{"compound": "TiCd", "space_group": "P4/nmm", "method": "r2SCAN meta-GGA", "mass density [g/cm3]": 7.068, "mean nearest-neighbour (NN) spacing [Å]": 2.861, "length of lattice vector a [Å]": 2.887, "cell length c [Å]": 9.035, "average distance from the Cd site to its 12 nearest neighbors [Å]": 3.048, "observed": "a = 2.904, c = 8.954 Å (B11)"}
{"compound": "In2AlGaSe6", "space_group": "Cm", "method": "DFT (PBE)", "mass density [g/cm3]": 5.235, "mean nearest-neighbour (NN) spacing [Å]": 2.558, "length of lattice vector a [Å]": 16.92, "lattice parameter b [Å]": 3.980, "cell length c [Å]": 7.677, "β angle of the conventional unit cell [°]": 100.9}
{"compound": "GdFe2Si2", "space_group": "I4/mmm", "method": "DFT (PBEsol)", "mass density [g/cm3]": 7.369, "mean nearest-neighbour (NN) spacing [Å]": 2.410, "length of lattice vector a [Å]": 3.933, "cell length c [Å]": 9.473, "average distance from the Fe site to its 4 nearest neighbors [Å]": 2.248}
{"compound": "MoSO4", "space_group": "Cmmm", "method": "DFT (PBEsol)", "mass density [g/cm3]": 5.054, "mean nearest-neighbour (NN) spacing [Å]": 1.895, "length of lattice vector a [Å]": 6.454, "lattice parameter b [Å]": 6.508, "cell length c [Å]": 3.004, "average distance from the S site to its 6 nearest neighbors [Å]": 1.957}
{"compound": "ZnGeAl", "space_group": "P4mm", "method": "DFT (PBEsol)", "mass density [g/cm3]": 5.263, "mean nearest-neighbour (NN) spacing [Å]": 2.660, "length of lattice vector a [Å]": 2.828, "cell length c [Å]": 6.510, "average distance from the Ge site to its 9 nearest neighbors [Å]": 2.812}
{"compound": "MgAl", "space_group": "R-3m", "method": "DFT (PBE)", "mass density [g/cm3]": 2.187, "mean nearest-neighbour (NN) spacing [Å]": 3.009, "length of lattice vector a [Å]": 3.030, "average distance from the Mg site to its 12 nearest neighbors [Å]": 3.020}
{"compound": "C", "space_group": "Fd-3m", "system": "+1% (001) biaxial strain", "method": "DFT (PBEsol)", "mass density [g/cm3]": 3.486, "mean nearest-neighbour (NN) spacing [Å]": 1.549, "minimum first-shell distance around C [Å]": 1.549, "d_max from C to its first coordination shell [Å]": 1.549, "strain perpendicular to the (001) plane [%]": -0.263, "observed": "unstrained C (cubic, Fd-3m): density = 3.51 g/cm³"}
{"compound": "W2NbCN2", "space_group": "Pm", "method": "DFT (PBEsol)", "mass density [g/cm3]": 12.61, "mean nearest-neighbour (NN) spacing [Å]": 2.040, "length of lattice vector a [Å]": 5.062, "lattice parameter b [Å]": 2.860, "cell length c [Å]": 5.207, "β angle of the conventional unit cell [°]": 119.0}
{"compound": "Zn2SSe", "space_group": "R3m", "system": "at 3 GPa", "method": "DFT (PBE)", "mass density [g/cm3]": 4.796, "mean nearest-neighbour (NN) spacing [Å]": 2.356, "shortest Zn–X distance (X any atom) [Å]": 2.323}
{"compound": "C7Sn", "space_group": "Cm", "method": "DFT (PBEsol)", "mass density [g/cm3]": 4.083, "mean nearest-neighbour (NN) spacing [Å]": 1.531, "length of lattice vector a [Å]": 9.244, "lattice parameter b [Å]": 2.529, "cell length c [Å]": 7.589, "β angle of the conventional unit cell [°]": 111.6}
{"compound": "cubic perovskite CsCdF3", "space_group": "Pm-3m", "system": "uniaxially strained by +2.4% along [001]", "method": "r2SCAN meta-GGA", "mass density [g/cm3]": 5.487, "mean nearest-neighbour (NN) spacing [Å]": 2.429, "minimum first-shell distance around Cd [Å]": 2.231, "d_max from Cd to its first coordination shell [Å]": 2.298, "mean transverse strain ε_trans [%]": -0.569, "observed": "unstrained CsCdF3 (perovskite (cubic), Pm-3m): density = 5.639 g/cm³ (298 K, X-ray)"}
{"compound": "HfZrTi2O8", "space_group": "I-4", "method": "DFT (PBE)", "mass density [g/cm3]": 6.245, "mean nearest-neighbour (NN) spacing [Å]": 1.905, "length of lattice vector a [Å]": 4.987, "cell length c [Å]": 10.55, "average distance from the Ti site to its 4 nearest neighbors [Å]": 1.856}